With GGA-PBEsol, we obtain for Sr substituting for Y in CaY2O4 (Cmcm) (1 in 8) a total magnetization of the cell of 0.966 Bohr magnetons and a largest local spin magnetic moment μ_spin of 0.194 Bohr magnetons.

With r2SCAN meta-GGA, we obtain for the point defect O_i⁰ in CaNi8 (I4/mmm) (27-site supercell) a density of states within about 0.4 eV of the Fermi energy of 1.108 states/eV per atom, a DOS spin polarization near EF of -73.70 %, a total magnetization of the cell of 14.92 Bohr magnetons and a largest local spin magnetic moment μ_spin of 0.788 Bohr magnetons.

With HSE06+D3(BJ), we obtain for a 2D sheet of AgBrCl (Cm) (4L) (remark: doubtful) a work function Φ of 6.71 eV.

Calculations on the point defect Ar_i⁰ in Sr2HgGe (Fm-3m) (32-site supercell) with r2SCAN+D3(BJ)-ATM yield a calculated E_gap (HOMO-LUMO) of 0.000 eV.